CsLiInBr₃ (cesium lithium indium bromide) [#11] by r2SCAN+rVV10 => dNN(Li–Br) 2.48 angstrom, dNN(In–Br) 2.94 angstrom, dNN(Cs–Br) 3.54 angstrom
Ni₃GeS₄ [#5] by r2SCAN => dNN(Ni–S) 2.19 angstrom, dNN(Ge–S) 2.27 angstrom
La₂PdAgGe₂ (lanthanum palladium silver germanide) [#187] by r2SCAN => dNN(Ag–Ge) 2.55 angstrom, dNN(Pd–Ge) 2.55 angstrom, dNN(La–Pd) 3.26 angstrom
LaScB₂O₆ [#148] by r2SCAN => dNN(B–O) 1.38 angstrom, dNN(Sc–O) 2.11 angstrom, dNN(La–O) 2.47 angstrom
C11H14O8 [P21] by r2SCAN+rVV10 => dNN(C–H) 1.09 angstrom, dNN(C–O) 1.20 angstrom
Na2RhF5 [Cmcm] by r2SCAN => dNN(Rh–F) 1.95 angstrom, dNN(Na–F) 2.20 angstrom
ZnLaGeF [#129] by r2SCAN => dNN(Zn–Ge) 2.58 angstrom, dNN(La–F) 2.59 angstrom
Sc-Ru-Al compound Sc₅Ru₄Al [#123] by r2SCAN => dNN(Sc–Ru) 2.69 angstrom, dNN(Sc–Al) 2.96 angstrom
Au₄In₃Si (gold indium silicide) [#25] by r2SCAN => dNN(Au–Si) 2.56 angstrom, dNN(Au–In) 2.70 angstrom
Tl₂NpF₆ (thallium neptunium fluoride) [#136] by r2SCAN+U => dNN(Np–F) 2.17 angstrom, dNN(Tl–F) 2.67 angstrom
Cs₂CuMnSe₄ (cesium copper manganese selenide) [#70] by r2SCAN+rVV10 => dNN(Mn–Se) 2.28 angstrom, dNN(Cu–Se) 2.39 angstrom, dNN(Cs–Se) 3.59 angstrom
Mg-Au-Al compound Mg₂Au₈Al [#71] by r2SCAN => dNN(Au–Al) 2.51 angstrom, dNN(Mg–Au) 2.78 angstrom
Ba-Ag-Au compound Ba₈Ag₂Au [#12] by r2SCAN => dNN(Ba–Au) 3.24 angstrom, dNN(Ba–Ag) 3.36 angstrom
TiOS [#11] by r2SCAN+rVV10 => dNN(Ti–O) 1.93 angstrom, dNN(Ti–S) 2.38 angstrom
LaPtGa [P-6m2] by r2SCAN => dNN(Pt–Ga) 2.56 angstrom, dNN(La–Pt) 3.26 angstrom
TlIn2PaCl8 [P2/m] by r2SCAN+rVV10 => dNN(Pa–Cl) 2.53 angstrom, dNN(In–Cl) 2.80 angstrom, dNN(Tl–Cl) 3.18 angstrom
Fr₂Li₂HfTe₄ (francium lithium hafnium telluride) [#21] by r2SCAN+rVV10 => dNN(Hf–Te) 2.72 angstrom, dNN(Li–Te) 2.81 angstrom, dNN(Fr–Te) 4.00 angstrom
LiOsCl₆ (lithium osmium chloride) [#12] by r2SCAN+rVV10 => dNN(Os–Cl) 2.29 angstrom, dNN(Li–Cl) 2.45 angstrom
body-centered tetragonal erbium rhodium boride by r2SCAN => nearest-neighbour spacing d(B–B) 1.75 angstrom, dNN(Rh–B) 2.16 angstrom, dNN(Er–Rh) 2.89 angstrom
Mg-Pt-Sn compound Mg₂PtSn [#36] by r2SCAN => dNN(Mg–Pt) 2.71 angstrom, dNN(Pt–Sn) 2.71 angstrom
C18H16Cl2N4O2S2 [P-1] by r2SCAN+rVV10 => dNN(C–Cl) 1.73 angstrom
Tl₂PtS₂ (thallium platinum sulfide) [#55] by r2SCAN => dNN(Pt–S) 2.37 angstrom, dNN(Tl–Pt) 3.01 angstrom
Ca-Cu-Zn compound CaCu₄Zn₈ [#139] by r2SCAN => nearest-neighbour spacing d(Cu–Cu) 2.47 angstrom, dNN(Cu–Zn) 2.51 angstrom, nearest-neighbour spacing d(Zn–Zn) 2.61 angstrom, dNN(Ca–Zn) 3.05 angstrom
Li₃ScU₂Se₆ (lithium scandium uranium selenide) [#12] by r2SCAN => dNN(Li–Se) 2.75 angstrom, dNN(Sc–Se) 2.75 angstrom, dNN(U–Se) 2.92 angstrom
Ti₂ON₂ [#1] by r2SCAN => dNN(Ti–N) 1.93 angstrom, dNN(Ti–O) 1.94 angstrom
PbBiPuO₆ (lead bismuth plutonium oxide) [#163] by r2SCAN => dNN(Pu–O) 2.01 angstrom, dNN(Bi–O) 2.35 angstrom, dNN(Pb–O) 2.55 angstrom
Sr-Ag-Al compound Sr₃AgAl₄ [#59] by r2SCAN => dNN(Ag–Al) 2.69 angstrom, nearest-neighbour spacing d(Al–Al) 2.69 angstrom, dNN(Sr–Ag) 3.09 angstrom
CsLa₂CuS₄ (cesium lanthanum copper sulfide) [#63] by r2SCAN+rVV10 => dNN(Cu–S) 2.34 angstrom, dNN(La–S) 2.80 angstrom, dNN(Cs–S) 3.43 angstrom
La-Hf-Ir-Zn compound LaHfIr₂Zn [#119] by r2SCAN => nearest-neighbour spacing d(Ir–Ir) 2.64 angstrom, dNN(Hf–Ir) 2.65 angstrom, dNN(Ir–Zn) 2.65 angstrom, dNN(La–Ir) 3.20 angstrom
Ba2Pd6InGa [R-3] by r2SCAN => dNN(Pd–Ga) 2.50 angstrom, dNN(Pd–In) 2.70 angstrom, dNN(Ba–Pd) 3.27 angstrom
Rb₂CaSe₂ (rubidium calcium selenide) [#72] by r2SCAN+rVV10 => dNN(Ca–Se) 2.82 angstrom, dNN(Rb–Se) 3.38 angstrom
UH₁₂C₈O₆ [#2] by r2SCAN+rVV10 => dNN(H–C) 1.09 angstrom, dNN(C–O) 1.26 angstrom, dNN(U–O) 1.77 angstrom